With TASK, we obtain for the H-decorated V_O near the interface between the (100) face of orthorhombic Hf0.5Zr0.5O2 and amorphous Al2O3 (distance from interface 1 into the amorphous Al2O3: 0.7 Å) (remark: one site in one model; the passivant doesn't stay bonded at the defect; its depth differs with its charge; the same calculation in HSE06 missed its lab check) a position of the +3/+1 level above the valence-band top of orthorhombic Hf0.5Zr0.5O2 of 2.15 eV.
Calculations on the aqueous cleavage of the Si-Ge bond of SiH(GeH3)2-GeH3 (a cluster model of SiGe) by F⁻ with NH4⁺ (3 further explicit waters, etchant at 1 mol/L, its parts already together, associative path) with PBE0-D3(BJ)/SMD//B3LYP-D4 (remark: this method missed its lab check) yield a reactant-complex free energy at 25 °C, referenced to the free reactants of 28.0 kJ mol⁻¹, a relative Gibbs energy of intermediate 1 (adduct, 25 °C, separated reactants = 0) of 61.6 kJ mol⁻¹, a ΔG(IM2) relative to isolated reactants (bond cleaved, new group on central atom, T = 25 °C) of 89.2 kJ mol⁻¹, a Gibbs free energy change from the separate reactants to transition state 3 (forming the Si–O bond and transferring H) at 25 °C of 104.0 kJ mol⁻¹ and a ΔG of the product complex vs. separated reactants (25 °C) of 18.5 kJ mol⁻¹.
With optB88-vdW//rev-vdW-DF2, we obtain for the reaction Co(iPr-dad)2(g) + SiH3N(CH3)2(g) → CoSi(s) + iPr-dad(g) + CH3CH(CH3)NCCHNC(CH3)CH3(g) + CH3NCH2(g) + 3 H2(g) (iPr-dad: 1,4-diisopropyl-1,4-diazabutadiene) (remark: this method missed its lab check, putting depositions too far uphill) a ZPE-uncorrected reaction energy (electronic energies only) of 2.60 eV, a Δ_rG at 200 °C, p_i = 1 bar for every gas of -0.75 eV, a Δ_rG at 300 °C, p_i = 1 bar for every gas of -1.34 eV and a Δ_rG at 400 °C, p_i = 1 bar for every gas of -1.93 eV.
With harmonic transition-state theory on r2SCAN+rVV10//rev-vdW-DF2, we obtain for H transfer to the surface, SiHOC(CF3)(CHC(CF3)(O))* → SiOC(CF3)(CHC(CF3)(O))* + H*, on Ir(100) (remark: the same calculation in rev-vdW-DF2 missed its lab check on barriers; the barrier may be far too high, as the top wasn't joined to the reactant; no saddle, as the path falls straight to the products) a log10 of the forward rate constant in s⁻¹ at 200 °C of 4.4, a log10 of the forward rate constant in s⁻¹ at 300 °C of 6.0, a log10 of the forward rate constant in s⁻¹ at 400 °C of 7.0 and a log₁₀(k_−1/s⁻¹), reverse step, per site with θ = 1 for each reacting adsorbate, T = 300 °C of 2.6.
Calculations on interstitial O in wurtzite InN (orientation-averaged, 1E20 defects/cm3, defect charge +1 e, 1 unpaired e⁻, free-carrier scattering not included) with HSE06 (partly with r2SCAN force constants) + T-matrix and Boltzmann transport (remark: the same calculation in r2SCAN missed its lab check on dopants that give free carriers; the defect's scattering is probably a little low; leaves out scattering by the defect's spin or reorientation; from a small supercell, whose images affect the defect strongly; rough, as an atom is too loosely held to be harmonic) yield a lattice thermal conductivity κ_L at 200 K of 92.5 W m⁻¹ K⁻¹, a lattice thermal conductivity κ_L at 400 K of 51.5 W m⁻¹ K⁻¹ and a lattice thermal conductivity κ_L at 600 K of 36.1 W m⁻¹ K⁻¹.
Calculations on an adlayer of MeCp on Si-terminated HfSi(210) (axes b < c < a) (cell cross-section 2.14 nm^2) with RPBE//rev-vdW-DF2 (remark: not checked against measurements; the surface itself rearranges) yield an integral formation energy per adsorbate at 3.7 nm⁻², CH4(g)/H2(g) references of 7.67 eV.
With r2SCAN+rVV10, we obtain for the reaction Al-O + NH3 → Al-NH2 + H-O of one molecule with one Al-O bond in amorphous Al2SiO5 (at one 1.72 Å bond picked for a low transition state and for a low product, with the attacked Al bonded to 4 O, and the leaving O to 2 Al at an angle of 169° to the bond, with the molecule beside it, before it reacts) (remark: a learned potential made the glass; other bonds change too) an Al···O separation of the attacked centre and the leaving atom of 1.74 Å, an Al–N_mol distance at the attacked Al of 3.35 Å, a N–H distance (N from the molecule, H the transferred atom) of 1.03 Å and a distance between the leaving-group oxygen and the transferring hydrogen of 2.45 Å.
Calculations on an In atom (bonded to 5 O; 3.01 Å from the defect) at interstitial H (charge -1; as a hydroxyl; nearest metals Ga at 2.4 Å, In at 2.8 Å, In at 3.0 Å, In at 3.2 Å and Ga at 3.2 Å) in amorphous In-Ga-Zn oxide (In:Ga:Zn = 3:2:1) with r2SCAN (remark: not checked against measurements; a learned potential made the glass; it may ionize in a larger cell; metals trap two of the electrons, and in HSE06 such forms are almost never as stable as charge +1; includes a lasting rearrangement of the glass; without the cell's charged background, about 0.2 eV higher per unit of positive charge; with the core hole its sign may differ) yield an initial-state ΔBE(In 1s) vs. the In mean in the defect-free film of -0.08 eV and an initial-state indium 1s core-electron binding energy minus that of the same atom without the defect of 0.06 eV.
With LDA on r2SCAN+rVV10 geometries, we obtain for a slab of Pca2_1 Hf0.5Zr0.5O2(001) in contact on both sides with the Si face of short-circuited CoSi2(001) electrodes (8 cation planes thick, ordered alloy, fluorite-type CoSi2 strained to fit the film, abrupt single-domain model, polarization counted from cubic fluorite, with 1/2 O removed and 1/2 F added for each outermost cation at its top interface, polarized toward the top interface) (remark: not checked against measurements; the electrode is strained by up to 5.1%) an out-of-plane electric field E_z inside the film (negative if antiparallel to P) of 1.4 MV/cm.
With HSE06 on r2SCAN geometries, we obtain for an H on metal at an O vacancy holding one H (charge -1; with two electrons trapped on metals) in amorphous InZnO_x (In/Zn = 1/1) (remark: such values missed their lab check, which had only other elements; a learned potential made the glass; most sites may ionize in a larger cell; some sites aren't minima in HSE06; most sites are probably less stable than at charge +1) an absolute ²H quadrupole coupling constant C_Q, averaged over 18 sites of 0.058 MHz, a ²H quadrupole coupling e²qQ/h (C_Q), smallest magnitude among 18 sites of 0.034 MHz, a ²H nuclear quadrupole coupling constant C_Q (absolute value, maximum over 18 sites) of 0.075 MHz, a 1σ variation over 18 sites in the unsigned ²H NMR quadrupolar coupling C_Q of 0.013 MHz, a size of the quadrupole coupling C_Q of ²H, mean over the 3 sites where it's bonded to 2 In of 0.065 MHz and a site-averaged ²H quadrupolar coupling magnitude abs(C_Q) over 4 sites bonded to 1 In and 1 Zn of 0.059 MHz.
With PBE0-D3(BJ) on r2SCAN+rVV10 geometries, we obtain for one NH3 molecule in amorphous GeS2 (at one cell's lowest site, centred 2.14 Å from the nearest atom of the undisturbed glass, closest contact N to Ge 1.99 Å) (remark: not checked against measurements; a learned potential made the glass; bonds of the glass change) a solution energy E_sol (gas-phase reference, negative = bound) of -1.01 eV.
Calculations on La on Hf's site next to Ta on Hf's site in monoclinic HfO2 [P21/c] (in its lowest form at each charge) with r2SCAN (remark: the supercell may bias an open shell's anisotropy; not checked against measurements) yield a lowest principal value of the force dipole tensor at defect charge q = +1, Fermi level at the top of the valence band (positive when it dilates the crystal) of 6.8 eV, a middle eigenvalue of the elastic dipole tensor, charge state +1, E_F at the valence band maximum (positive for lattice expansion) of 15.4 eV and a highest principal component of the elastic dipole tensor, P_max (charge state +1, Fermi level at the valence band maximum, positive for expansion of the host) of 22.8 eV.
Calculations on the Si-Si bond rupture of SiF2-Si under attack by HF (with H3O⁺) in aqueous solution, on an edge of a ten-atom cage of silicon with H caps, as on a (100) face (cluster model) (associative route in 1 M pre-associated etchant with 3 extra explicit solvent waters) with ωB97M-V/SMD//B3LYP-D4 (remark: this method missed its lab check; the change with temperature is unreliable; B3LYP-D4 and ωB97M-V disagree, so the saddle may be misplaced) yield a Gibbs free energy of activation ΔG‡ at 80 °C for the greatest climb from the reactants or any previously reached minimum of 103.9 kJ mol⁻¹ and a log₁₀(k_TST/s⁻¹) per bond (80 °C, [preassociated etchant] = 1 M) of -2.5.
With rev-vdW-DF2, we obtain for substitutional Ge at the Ti site 0.6 Å below the Si/Ti-terminated C54-TiSi2(131) surface (unit cell with a < b < c, Ge leaves the site during geometry optimization) (remark: this method missed its lab check on pure metals) an energy to replace one titanium atom with germanium using the elemental solids as reservoirs of 2.57 eV and a segregation energy relative to the equivalent site 4.6 Å below the surface (negative if this site is favored) of -1.36 eV.
Calculations on gaseous P(OMe) (name: methoxophosphorus) with binary-encounter-Bethe (BEB) theory on Hartree-Fock orbitals with an ωB97M-V threshold (remark: this method missed its lab check) yield a maximum total electron-impact ionization cross section of 7.60 Å².
Calculations on adsorbed Al(CH3)2F on Al-terminated Ni2Al3(10-11) with rev-vdW-DF2 (remark: this method missed its lab check on binding energies) yield a harmonic free energy of adsorption at 10 Pa and 200 °C of -0.42 eV, a harmonic free energy of adsorption at 10 Pa and 300 °C of -0.16 eV and a harmonic free energy of adsorption at 10 Pa and 400 °C of 0.10 eV.
Calculations on an O atom (bonded to 2 In and 1 Ga; 2.51 Å from the defect) at an O vacancy (charge +2; the missing O was bonded to 2 In and 1 Zn; nearest metals Zn at 1.9 Å, In at 1.9 Å, In at 2.3 Å, In at 3.1 Å and In at 3.2 Å) in amorphous In-Ga-Zn oxide (In:Ga:Zn = 4:1:1) with r2SCAN (remark: such values missed their lab check; a learned potential made the glass) yield a ¹⁷O quadrupolar coupling constant C_Q of 5.25 MHz and an EFG tensor asymmetry of 0.48.
With r2SCAN ΔSCF on r2SCAN+rVV10 geometries, we obtain for a C atom (in a molecule with no bond to the surface; bonded to O and 3 C; C-O 1.42 Å, C-C 1.53 Å) of intact adsorbed Hf(OtBu)4 on β-Si3N4 (0001) with surface densities of 6.0 nm⁻² for NH2 and 6.0 nm⁻² for NH (adsorption density 0.67 nm⁻²) (remark: not checked against measurements) a core-level C 1s binding-energy shift (relative to C bonded to O and 3 C in gaseous Hf(OtBu)4) of -0.08 eV, an initial-state part of the C 1s shift (relative to C bonded to O and 3 C in gaseous Hf(OtBu)4) of 0.46 eV and a final-state (screening) part of the C 1s shift (relative to C bonded to O and 3 C in gaseous Hf(OtBu)4) of -0.54 eV.
Calculations on the band of the symmetric Mo-F stretch of F bonded to three Mo (one mode per cell) at the reacting site after the step WF6 → WF5* + F* on bare Mo(110) (1.1 nm² cell) with PBEsol (remark: not checked against measurements; the product may have lower forms) yield an integrated IR absorption intensity per cell, polarised along the surface normal of 1.8 km/mol.
Calculations on the band of the umbrella of SiH3 bonded to Si (one mode per cell) at the reacting site after the step SiH3CH3(g) → SiH3* + CH3* (at two bonded surface atoms (bare Si and bare Si)) on otherwise H-passivated (110) surface of Si (supercell cross-section 1.3 nm²) with PBEsol (remark: the product may have lower forms) yield a band position (harmonic approximation) of 805 1/cm.
With harmonic transition-state theory on rev-vdW-DF2, we obtain for breakdown of SiHOCH(CH3)2 already adsorbed on Si/Ti-terminated Ti5Si3(0001) into CH3CH(CH3)O* and SiH* (remark: this method missed its lab check on barriers; the program warned about an electronic state; the barrier may be too low, as DFT didn't follow the whole path) a log10 of the forward rate constant in s⁻¹ at 200 °C of 9.6, a log10 of the forward rate constant in s⁻¹ at 300 °C of 10.2, a log10 of the forward rate constant in s⁻¹ at 400 °C of 10.7 and a log₁₀(k_−1/s⁻¹), reverse step, per site with θ = 1 for each reacting adsorbate, T = 300 °C of 1.0.
With r2SCAN, we obtain for a •N≡Si2Al dangling bond with an added F, near the interface of Si3N4 on polar-face Al0.25Ga0.75N (d = 1.1 Å into a-Si3N4 from the metal-polar (0001) Al0.25Ga0.75N interface (#1)) (remark: one site in one model; a lower structure may be missing; the passivant doesn't stay bonded at the defect; the defect moves or rebonds away from this site; the same calculation in HSE06 missed its lab check) an ε(-1/-2) − E_VBM, Al0.25Ga0.75N of 1.42 eV.
Calculations on a vacancy neighboring interstitial H in C [Fd-3m, cubic] (charge -3, atom: C with 1 H at 1.11 Å and 3 C at 1.51 Å, 1.1 Å from the defect) with r2SCAN ΔSCF (remark: such values missed their lab check; one k-point can split like atoms by about 0.3 eV) yield an initial-state contribution to the C 1s core-level shift relative to the perfect crystal of -4.23 eV and a screening contribution to the C 1s binding-energy shift with respect to the pristine crystal of 0.12 eV.
Calculations on a F-for-O substitution in theta-Al2O3 (O site with Al coordination number 3 and average bond distance 1.79 Å, supercell moment 0 μB for charge +1, 1 μB for charge 0, metastable atomic arrangement for charge +1) with HISS (remark: one charge is never the lowest (negative U); such values missed their lab check) yield a vertical defect-to-conduction-band transition energy, initial charge 0 of 4.01 eV and a vertical emission energy for radiative capture of a hole by the defect in charge state 0 of 3.83 eV.